[MACE-MPA-0 (machine-learned potential)] Mn3CdTe4 in P-3m1, at 6 GPa: average volume per atom = 21.2 A^3/atom